First-principles data

Si1 Te6 Ti2(010) surface (C2/m), 5.4 Å film
functional: revPBE
remark: doubtful: it includes the strain energy of another functional's geometry
E_surf: 0.40 J/m²

beta-Ga2O3(100) surface, 6.1 Å film
functional: DFT (PBE)
mean distance to the closest neighbouring atom: 1.888 Å
z_max − z_min of the slab's atomic positions: 4.151 Å
smallest interatomic separation: 1.872 Å

N3 Nb1 Ti2 (P-3m1), C on the N site (CN) (next to 6 Ti), 1 in 12
functional: MACE-MPA-0 (machine-learned potential)
ΔE_sub: 1.48 eV

chalcopyrite CuGaS2(110) surface, 5.7 Å film
functional: revPBE
valence band maximum below the vacuum level: 5.40 eV

Bi1 Mn1(10-10) surface (P63/mmc), 14.9 Å film
functional: DFT (PBEsol)
calculated band gap: 0.00 eV
observed: bulk Bi1 Mn1 (low-temperature phase, NiAs type, P63/mmc): band gap 0 eV (metallic, no gap)

cubic GaP
functional: HSE06@PBE
calculated widest band gap in the vicinity of the Fermi level: 2.328 eV
calculated energy of the lowest unoccupied state relative to the highest occupied state: 2.328 eV
observed: band gap 2.26 eV (approximate)

N4 Si2 Sn1(010) surface (P21/m), 4.6 Å film
functional: PET-OMAD-S (machine-learned potential)
E_surf: 2.18 J/m²

As1 Cu1 Na1 (P63/mmc), neutral Cu antisite on the As site (CuAs), 24-atom cell
functional: DFT (r2SCAN)
remark: doubtful
D(E) averaged from about 0.4 eV below to about 0.4 eV above EF: 0.522 states/eV per atom

S4 Sn1 Zr1 (Imma)
functional: PET-OMAD-S (machine-learned potential)
lowest optical-branch frequency at the BZ center (negative for an imaginary mode): 36.16 cm^-1

Al1 B3 N3 P1 (Cm)
functional: DFT (PBEsol)
a-axis lattice constant: 12.22 Å
b-axis length: 2.788 Å
c: 4.884 Å
crystallographic density Dx: 2.784 g/cc
mean distance to the closest neighbouring atom: 1.574 Å
lattice parameter β (conventional cell): 108.2 deg

S5 Te3 W4, atomically thin sheet
functional: DFT (PBE)
remark: doubtful: it includes the strain energy of another functional's geometry
enthalpy of formation: -0.46 eV atom⁻¹

Co3 Ge2 (P-6m2)
functional: DFT (PBEsol)
a-axis lattice constant: 3.873 Å
c: 4.794 Å
crystallographic density Dx: 8.587 g/cc
mean distance to the closest neighbouring atom: 2.303 Å
smallest interatomic separation: 2.236 Å